First-principles data

With PBEsol, Reuss's bound at 300 K, we obtain for SrPd₅P₃ (Cmcm) a Reuss bulk modulus at 300 K by PBEsol of 131.1 GPa.

With PBEsol, Reuss's bound at 300 K, we obtain for Ir₃Sn₇ (Im3̄m) a Reuss bulk modulus at 300 K by PBEsol of 121.2 GPa.

Measurements on ZrB2 (P6/mmm) find a bulk modulus of 218 GPa. With PBEsol, Reuss's bound at 300 K, we obtain for AlB2-type zirconium diboride a Reuss bulk modulus at 300 K by PBEsol of 242.1 GPa.

With PBEsol, Reuss's bound at 300 K, we obtain for YB₂C (Pmma) a Reuss bulk modulus at 300 K by PBEsol of 157 GPa.

With PBEsol, Reuss's bound at 300 K, we obtain for CsLiBr2 (P4/nmm) a Reuss bulk modulus at 300 K by PBEsol of 12.7 GPa.

With PBEsol, Reuss's bound at 300 K, we obtain for Yb2Tl (Pnma) a Reuss bulk modulus at 300 K by PBEsol of 33 GPa.

With PBEsol, Reuss's bound at 300 K, we obtain for Li₄ZnP₂ (R3m) a Reuss bulk modulus at 300 K by PBEsol of 48 GPa.

Calculations on TaIr (P4/mmm) with PBEsol, Reuss's bound at 300 K yield a Reuss bulk modulus at 300 K by PBEsol of 290 GPa.

Calculations on YPt₄Ge₁₂ (Im3̄) with PBEsol, Reuss's bound at 300 K yield a Reuss bulk modulus at 300 K by PBEsol of 113 GPa.

Calculations on Pd₂Cd₂In (P4/mbm) with PBEsol, Reuss's bound at 300 K yield a Reuss bulk modulus at 300 K by PBEsol of 100 GPa.

Calculations on L12 TbTl₃ with PBEsol, Reuss's bound at 300 K yield a Reuss bulk modulus at 300 K by PBEsol of 53.2 GPa.

Calculations on ErTaO₄ (erbium tantalate) (I4₁/amd) with PBEsol, Reuss's bound at 300 K yield a Reuss bulk modulus at 300 K by PBEsol of 141 GPa.

Calculations on Au₄Hg₂Tl (R3̄m) with PBEsol, Reuss's bound at 300 K yield a Reuss bulk modulus at 300 K by PBEsol of 68 GPa.

Calculations on Zr₅Bi₃Sb (P6₃/mcm) with PBEsol, Reuss's bound at 300 K yield a Reuss bulk modulus at 300 K by PBEsol of 101.4 GPa.

With PBEsol, Reuss's bound at 300 K, we obtain for LaTcPO (P4/nmm) a Reuss bulk modulus at 300 K by PBEsol of 100 GPa.

With PBEsol, Reuss's bound at 300 K, we obtain for Na₃TbTl₄ (I4̄m2) a Reuss bulk modulus at 300 K by PBEsol of 30.7 GPa.

With PBEsol, Reuss's bound at 300 K, we obtain for DyMg5CuAg3 (R3m) a Reuss bulk modulus at 300 K by PBEsol of 56.6 GPa.

With PBEsol, Reuss's bound at 300 K, we obtain for YCuSi (P6₃/mmc) a Reuss bulk modulus at 300 K by PBEsol of 94 GPa.

Calculations on HfNb4SnC4 (R3m) with PBEsol, Reuss's bound at 300 K yield a Reuss bulk modulus at 300 K by PBEsol of 220 GPa.